DFT results

1. monoclinic ordered Ga₀.₁₂₅Al₀.₈₇₅N in Cm, #8: r2SCAN formation energy -1.51 eV atom⁻¹
2. tetragonal CsSc₄FeOsTe₂ in P4/mmm, #123: r2SCAN formation energy -0.80 eV atom⁻¹
3. orthorhombic Zr₂Sn₃Te₂ in Cmcm, #63: r²SCAN+rVV10 formation energy -0.59 eV atom⁻¹
4. triclinic Y₁₁Al₂₃Ge₂N₃₆ in P1, #1: r²SCANh formation energy -1.55 eV atom⁻¹
5. Ta2O5 in I4/mmm: r2SCAN formation energy -3.05 eV atom⁻¹; vs experiment: Ta2O5 (phase not stated): formation enthalpy = -489 kcal/mol, or -3.029 eV/atom (298 K)
6. NiAs-type AlAs in P6₃/mmc, #194: r2SCAN formation energy -0.31 eV atom⁻¹; vs experiment: AlAs (F-43m): formation enthalpy = -27.8 kcal/mol (298 K)
7. Be13C5N2 in P4/mmm: r2SCAN formation energy -0.47 eV atom⁻¹
8. triclinic AgRe₈Te₈Se₈Cl₃₁ in P1, #1: HSE06+D3 formation energy -0.64 eV atom⁻¹
9. monoclinic Pa₃BrO₈ in C2/m, #12: r²SCAN+rVV10 formation energy -3.27 eV atom⁻¹
10. cubic Fe₇Pt in Im3̄m, #229: r2SCAN formation energy -0.12 eV atom⁻¹
11. cubic LiNbPd₁₆Zn₈Al₆ in Fm3̄m, #225: r2SCAN formation energy -0.67 eV atom⁻¹
12. triclinic Sc₄Nb₄F₂₇ in P1̄, #2: r2SCAN formation energy -3.67 eV atom⁻¹
13. rhombohedral In₅Zr₈N₁₁ in R3̄m, #166: PBEsol formation energy -1.27 eV atom⁻¹
14. Tl2GeO3 in P212121: r2SCAN formation energy -1.28 eV atom⁻¹
15. cubic NiRu₁₅Si₁₆ in Fm3̄m, #225: r2SCAN formation energy -0.60 eV atom⁻¹
16. tetragonal Zn₃WO₆ in P4̄2₁m, #113: r²SCAN+rVV10 formation energy -1.91 eV atom⁻¹
17. orthorhombic SnO₂ in Pbcn, #60: HSE06 formation energy -1.67 eV atom⁻¹; vs experiment: SnO2 (rutile, P42/mnm): formation enthalpy = -138.8 kcal/mol
18. tetragonal CuGa₃P₂S₂ in P4̄m2, #115: r2SCAN formation energy -0.60 eV atom⁻¹
19. AlZr3Si2Se3 in P21/m: r2SCAN formation energy -1.14 eV atom⁻¹
20. orthorhombic KHg₂InS₄ in I222, #23: r2SCAN formation energy -0.70 eV atom⁻¹
21. tetragonal Ag₃Pt₃O₈ in P4₁2₁2, #92: r2SCAN formation energy -0.46 eV atom⁻¹
22. tetragonal Pb₂ThO₄ in P4/nmm, #129: r²SCAN+U formation energy -2.58 eV atom⁻¹
23. rhombohedral Ca₂Cd₂P₂Se in R3̄m, #166: r2SCAN formation energy -1.18 eV atom⁻¹
24. tetragonal Ba₃MnO₅ in I4/mcm, #140: r2SCAN formation energy -2.66 eV atom⁻¹
25. triclinic Pt₂SbTe₃ in P1̄, #2: r2SCAN formation energy -0.43 eV atom⁻¹
26. monoclinic Nb₂WMo₂O₁₄ in Cm, #8: r²SCAN+rVV10 formation energy -2.42 eV atom⁻¹
27. Ca7Mn16BeAs16 in Pm: r2SCAN formation energy -0.83 eV atom⁻¹
28. tetragonal BaTi₄O₆ in P4/mmm, #123: r²SCAN+U formation energy -2.93 eV atom⁻¹
29. monoclinic LuY₃Ti₄O₁₄ in C2/c, #15: r2SCAN formation energy -3.63 eV atom⁻¹
30. triclinic Ti₆V₈O₂₀(BO₄)(PO₄) in P1, #1: r²SCAN+U formation energy -2.77 eV atom⁻¹
31. trigonal Be₁₁PdSe₁₂ in P321, #150: r2SCAN formation energy -0.48 eV atom⁻¹
32. triclinic (NH₄)₆Tl₃Mg₈RuF₂₇ in P1, #1: HSE06 formation energy -1.97 eV atom⁻¹